Simulation summary

HI adsorbed on Mo(110) precovered with 2.3 acac per nm², 1.75 nm² cell, acac: acetylacetonate by r²SCAN+rVV10//rev-vdW-DF2 (remark: the same calculation in rev-vdW-DF2 missed its lab check on clean surfaces; an adsorbed state may be short-lived; the layer has a lower arrangement that the search missed; the clean surface's cell may differ in width) => ΔΔE_ads vs. clean surface (positive = weaker binding) 0.49 eV
InGaZnO4 in a low-density amorphous state at 5.24 g/cm³, O atom (bonded to 2 In and 1 Ga; 3.09 Å from the defect) at an O vacancy holding two H (charge 0; as two H on metals; the missing O was bonded to 1 In, 1 Ga and 1 Zn; nearest metals Ga at 1.7 Å, Zn at 2.0 Å, In at 2.6 Å, Zn at 3.0 Å and In at 3.6 Å) by LAK on r²SCAN geometries (remark: such values missed their lab check; a learned potential made the glass; includes a lasting rearrangement of the glass) => C_Q(¹⁷O) 4.85 MHz
α-cristobalite SiO2(101) with 4.9 single silanols per nm², band of the skeletal bend at C bonded to three C and Ru (2 modes per cell) at the reacting site before the step O-Ru(EtCp)* + N2H4 → O-Ru(NHNH2)* + EtCpH (earlier: Ru(EtCp)(dmpd) binds at O-H and loses dmpd as Hdmpd; dmpd = 2,4-dimethylpentadienyl), 1.6 nm² cell by GGA-PBEsol (remark: such values missed their lab check in r2SCAN+rVV10; another conformer than in r2SCAN+rVV10) => intensity-weighted band centre (harmonic) 589 cm-1
cubic Y2O3 [Ia-3], Ge on Y's site next to Ge on Y's site, charge +1, spin 1/2, on the Y site with 6 O at a mean 2.28 Å and the Y site with 6 O at a mean 2.28 Å, about C1 symmetry, nucleus: O with 1 Ge at 1.85 Å and 3 Y at 2.36 to 2.47 Å, 1.85 Å from the atom with the most spin by HSE (remark: this charge is never the stable one) => isotropic hyperfine parameter a for ¹⁷O -32.3 MHz, electron–nuclear dipolar coupling constant T for ¹⁷O (A∥ = A_iso + 2T) -9.93 MHz, ¹⁷O NQCC -4.97 MHz, EFG asymmetry (V_xx − V_yy)/V_zz 0.15, spin density integrated over the atom's Voronoi cell 0.060 electrons, net s-electron spin within the atom's projector augmented-wave sphere 0.004 electrons
missing silicon atom with 2 added H near the interface of amorphous SiO2 on amorphous InGaZnO4, 1.8 angstroms inside the SiO2 (amorphous) from interface 1 by HSE (remark: one site in one model; includes a wider rearrangement of the stack; an unsure charge correction; this method missed its lab check) => ε(0/-2) − E_VBM, a-InGaZnO4 1.79 eV
monolayer PtSSe on monolayer GaS, S-Pt-Se from the bottom, in AbbA CaB stacking, stacking notation starts at the bottom, capitals mark anions, common in-plane lattice imposed on the layers by HSE06-D3(BJ) on r²SCAN+rVV10 geometries (remark: not checked against measurements; sensitive to the layer spacing, which this method didn't relax) => total energy with respect to AbbA BcA stacking 7.50 meV per unit cell
Nb2N [P-31m], magnesium diffusion by exchange with a vacancy, substitutional on the Nb site, paired with V_Nb by r²SCAN => Bader atomic charge of magnesium in the transition-state configuration 1.63 e, Mg magnetic moment at the saddle point 0 Bohr magnetons, transition-state relaxation volume -1.2 Å³, closest Mg-N contact in the saddle-point configuration 2.18 angstrom
monoclinic ZrO2, niobium on the zirconium site neighboring an oxygen vacancy, charge 0, spin 1/2, on the O site with 4 Zr at a mean 2.21 Å, about C1 symmetry, nucleus: Zr with 7 O at 2.05 to 2.27 Å, 3.57 Å from the atom with the most spin by r²SCAN on HSE06 geometries (remark: not checked against measurements) => quadrupolar coupling constant of ⁹¹Zr -22.3 MHz
α-Al2O3, gallium on the aluminum site neighboring hydrogen at an interstitial site, most stable geometry for each charge state by DD-r²SCAN (remark: not checked against measurements) => transition level ε(+/−) measured from the VBM 6.49 eV, shift per unit pressure of the (+1/-1) defect level measured from the valence band edge, E_T − E_V 6 meV/GPa, ∂(E_CBM − ε(+1/-1))/∂P 44 meV/GPa
the gas-phase ion-pair formation e⁻ + Se(NEt2)(OH) → Se(NEt2)⁺ + OH⁻ + e⁻ by ωB97M-V//ωB97X-D3(BJ) (remark: not checked against measurements) => thermodynamic threshold energy at 0 K 8.37 eV
elementary step CH2N* → HCN* + H* at the Al/Ru-terminated (110) surface of RuAl by r²SCAN+rVV10//rev-vdW-DF2 (remark: the same calculation in rev-vdW-DF2 missed its lab check; the slab's lower magnetic state isn't used) => E_a from the adsorbed reactant 0.70 eV
gas-phase ligand-exchange reaction CuI + SiCl4 → CuCl + SiCl3I by PW6B95-D3(BJ)//ωB97X-D3(BJ) (remark: not checked against measurements) => Δ_rH(298 K) 63.2 kJ mol⁻¹
monoclinic Ga2O3, magnesium on the gallium site neighboring silicon on the gallium site, charge +1, spin 1/2, on the Ga site with 4 O at a mean 1.84 Å and the Ga site with 6 O at a mean 2.00 Å, about C1 symmetry, nucleus: Si with 4 O at 1.64 to 1.66 Å, part of the defect, 4.48 Å from the atom with the most spin by r²SCAN on HSE06 geometries (remark: the isotropic part lacks core polarization) => A_iso(²⁹Si) 0.25 MHz, anisotropic HF interaction constant b for ²⁹Si (defined by A∥ = a + 2b) -0.19 MHz
Si(100)-(2×1) surface made up of H–Si–Si–NH2 dimers with all NH2 groups on one side of the row, band of the Hf-N stretch of NH bonded to Hf and Si (one mode per cell) at the reacting site after the step N-H* + HfCl4 → N-HfCl3* + HCl, supercell cross-section 1.2 nm² by rev-vdW-DF2 (remark: the product may have lower forms) => wave number (harmonic) 576 cm-1
amorphous InZnO_x (In/Zn = 1/3), O atom (bonded to 1 In and 2 Zn; 1.56 Å from the defect) at interstitial H (charge +1; as a hydroxyl; nearest metals Zn at 2.3 Å, Zn at 2.4 Å, In at 2.6 Å, In at 2.8 Å and In at 2.9 Å) by r²SCAN (remark: not checked against measurements; a learned potential made the glass; without the cell's charged background, about 0.2 eV higher per unit of positive charge; with the core hole its sign may differ) => ΔE_B(O 1s, initial state) with respect to the pristine-film O average 0.38 eV, O 1s binding energy shift without final-state effects, relative to the same atom in the absence of the defect 0.62 eV
IrCl(CO)3 adsorbed on Al/Ir-terminated IrAl(110) precovered with 7.8 H per nm², 1.02 nm² cell by r²SCAN+rVV10//rev-vdW-DF2 (remark: the same calculation in rev-vdW-DF2 missed its lab check on clean surfaces; a bond is so stretched that an adsorbate may be little more than its pieces; an adsorbed state may be short-lived) => adsorption energy (negative values indicate binding) -3.71 eV